In-Ga-O in the amorphous phase (In:Ga at. ratio 1:2), O atom (bonded to 1 In and 2 Ga; 3.28 Å from the defect) at interstitial H (charge +1; as a hydroxyl; nearest metals Ga at 2.5 Å, In at 2.6 Å, Ga at 2.7 Å, Ga at 2.8 Å and In at 3.2 Å) by r2SCAN (remark: not checked against measurements; a learned potential made the glass; without the cell's charged background, about 0.2 eV higher per unit of positive charge; with the core hole its sign may differ) => initial-state ΔBE(O 1s) vs. the O mean in the defect-free film 0.18 eV, defect-induced initial-state shift in the O 1s binding energy of the same atom -0.09 eV
Ga-Zn-O in the amorphous phase (Ga:Zn at. ratio 2:1), O atom (bonded to 2 Ga and 1 Zn; 2.86 Å from the defect) at an O vacancy holding two H (charge 0; as two H on metals; the missing O was bonded to 3 Ga; nearest metals Ga at 1.8 Å, Ga at 2.1 Å, Ga at 2.2 Å, Zn at 3.4 Å and Ga at 3.5 Å) by r2SCAN (remark: not checked against measurements; a learned potential made the glass; with the core hole its sign may differ) => initial-state ΔBE(O 1s) vs. the O mean in the defect-free film 0.26 eV, defect-induced initial-state shift in the O 1s binding energy of the same atom 0.15 eV
In-Zn-O in the amorphous phase (In:Zn at. ratio 2:1), O atom (bonded to 2 In and 2 Zn; 2.40 Å from the defect) at interstitial H (charge -1; as a hydroxyl; nearest metals Zn at 2.5 Å, Zn at 2.7 Å, In at 2.7 Å, In at 3.0 Å and In at 3.0 Å) by r2SCAN (remark: not checked against measurements; a learned potential made the glass; the structure isn't a minimum in HSE06; it may ionize in a larger cell; metals trap two of the electrons, and in HSE06 such forms are almost never as stable as charge +1; includes a lasting rearrangement of the glass; without the cell's charged background, about 0.2 eV higher per unit of positive charge; with the core hole its sign may differ) => initial-state ΔBE(O 1s) vs. the O mean in the defect-free film -0.14 eV, defect-induced initial-state shift in the O 1s binding energy of the same atom 0.02 eV
amorphous multicomponent oxide with In, Ga and Zn cations in a mole ratio of 2:3:1, O atom (bonded to 2 In, 1 Ga and 1 Zn; 3.89 Å from the defect) at interstitial H (charge -1; as H on metal; nearest metals In at 1.9 Å, In at 2.0 Å, Ga at 3.0 Å, Ga at 3.2 Å and In at 3.4 Å) by r2SCAN (remark: not checked against measurements; a learned potential made the glass; the structure isn't a minimum in HSE06; usually not the lowest form at this charge; without the cell's charged background, about 0.2 eV higher per unit of positive charge; with the core hole its sign may differ) => initial-state ΔBE(O 1s) vs. the O mean in the defect-free film -0.05 eV, defect-induced initial-state shift in the O 1s binding energy of the same atom 0.12 eV
amorphous In-Zn oxide (In:Zn = 1:2), O atom (bonded to 2 In and 2 Zn; 3.94 Å from the defect) (the lower in shift of 2 such) at an O vacancy holding two H (charge +2; as one H on metal and a hydroxyl; the missing O was bonded to 2 In and 2 Zn; nearest metals In at 2.1 Å, Zn at 2.1 Å, Zn at 2.4 Å, In at 2.8 Å and Zn at 3.0 Å) by r2SCAN (remark: not checked against measurements; a learned potential made the glass; without the cell's charged background, about 0.2 eV higher per unit of positive charge; with the core hole its sign may differ) => initial-state ΔBE(O 1s) vs. the O mean in the defect-free film -0.26 eV, defect-induced initial-state shift in the O 1s binding energy of the same atom 0.12 eV
amorphous In-Ga-Zn oxide (In:Ga:Zn = 2:1:3), O atom (of a hydroxyl; neighbours Zn at 2.05 Å (which has 4 O), In at 2.20 Å (6 O), In at 2.50 Å (6 O); H at 0.970 Å; 0.97 Å from the defect) at interstitial H (charge +1; as a hydroxyl; nearest metals Zn at 2.4 Å, In at 2.5 Å, Zn at 2.7 Å, In at 2.7 Å and Ga at 3.0 Å) by r2SCAN (remark: not checked against measurements; a learned potential made the glass; includes a lasting rearrangement of the glass; without the cell's charged background, about 0.2 eV higher per unit of positive charge; with the core hole its sign may differ) => initial-state ΔBE(O 1s) vs. the O mean in the defect-free film 0.77 eV, defect-induced initial-state shift in the O 1s binding energy of the same atom 1.08 eV
amorphous In-Ga-Zn oxide (In:Ga:Zn = 3:2:1), O atom (bonded to 3 In; 2.47 Å from the defect) at interstitial H (charge -1; as H on metal; nearest metals Ga at 1.6 Å, In at 2.3 Å, Zn at 2.7 Å, In at 2.8 Å and In at 3.3 Å) by r2SCAN (remark: not checked against measurements; a learned potential made the glass; usually not the lowest form at this charge; without the cell's charged background, about 0.2 eV higher per unit of positive charge; with the core hole its sign may differ) => initial-state ΔBE(O 1s) vs. the O mean in the defect-free film -0.26 eV, defect-induced initial-state shift in the O 1s binding energy of the same atom -0.20 eV
amorphous Ga2O3, O atom (bonded to 3 Ga; 3.15 Å from the defect) at an O vacancy holding two H (charge +2; as one H on metal and a hydroxyl; the missing O was bonded to 3 Ga; nearest metals Ga at 1.9 Å, Ga at 2.3 Å, Ga at 2.5 Å, Ga at 2.7 Å and Ga at 2.9 Å) by r2SCAN (remark: not checked against measurements; a learned potential made the glass; without the cell's charged background, about 0.2 eV higher per unit of positive charge; with the core hole its sign may differ) => initial-state ΔBE(O 1s) vs. the O mean in the defect-free film -0.33 eV, defect-induced initial-state shift in the O 1s binding energy of the same atom -0.17 eV